Simulation summary

1. AuCuF₅ (space group C2/c), substitutional Cl impurity at the F site (Cl_F) (next to 1 Au), 1-in-20 replacement: r²SCAN+D3(BJ) total spin magnetic moment of the cell 4 μ_B, largest single-site spin moment (m_max) 0.775 μ_B
2. AlGa₅P₆ (space group P-4m2), substitutional Si impurity at the Ga site (Si_Ga) (site 3 of 3), 1-in-20 replacement: DFT-r2SCAN (remark: doubtful) total spin magnetic moment of the cell 0.469 μ_B, largest single-site spin moment (m_max) 0.057 μ_B
3. monoclinic sodium hexafluoroscandate, substitutional Cd impurity at the Sc site (Cd_Sc), 1-in-4 replacement: DFT-PBEsol total spin magnetic moment of the cell 1 μ_B, largest single-site spin moment (m_max) 0.200 μ_B
4. Al₃Co₃Si (space group R-3m), substitutional Ga impurity at the Si site (Ga_Si), 1-in-4 replacement: DFT-PBEsol (remark: doubtful) total spin magnetic moment of the cell 3.675 μ_B
5. K2NiF4-type Ca2SiO4 (space group I4/mmm), Ni substituting for Ca, 10% Ni: DFT-r2SCAN total spin magnetic moment of the cell 2 μ_B, largest single-site spin moment (m_max) 1.672 μ_B
6. PdFeCl4 (space group I-4), neutral Pd vacancy, 24-atom cell: DFT-HSE06 total spin magnetic moment of the cell 18 μ_B, largest single-site spin moment (m_max) 3.939 μ_B
7. NiAs-type magnesium telluride, substitutional Ge impurity at the Te site (Ge_Te), 4.17% Ge doping: vdW-DF-cx total spin magnetic moment of the cell 2 μ_B, largest single-site spin moment (m_max) 0.851 μ_B
8. magnesium orthosilicate (space group Fddd), substitutional In impurity at the Si site (In_Si), 1-in-4 replacement: AM05 total spin magnetic moment of the cell 0.999 μ_B, largest single-site spin moment (m_max) 0.112 μ_B
9. In4GaAl2As7 (space group R3m), neutral Al vacancy (site 2 of 2), 42-atom cell: B3PW91 (remark: doubtful) total spin magnetic moment of the cell 0.500 μ_B, largest single-site spin moment (m_max) 0.089 μ_B
10. PdPt₂ (space group I4/mmm), substitutional Co impurity at the Pt site (Co_Pt), 1-in-18 replacement: DFT-PBEsol (remark: doubtful) total spin magnetic moment of the cell 4.238 μ_B
11. trirutile VTa₂O₆, substitutional Sn impurity at the vanadium site (Sn_V), 1-in-4 replacement: DFT (LDA) (remark: not the ground state) total spin magnetic moment of the cell 9 μ_B, largest single-site spin moment (m_max) 2.366 μ_B
12. thortveitite-type scandium pyrogermanate (space group C2/m), substitutional Nb impurity at the Ge site (Nb_Ge), 1-in-6 replacement: mTASK total spin magnetic moment of the cell 1 μ_B, largest single-site spin moment (m_max) 0.759 μ_B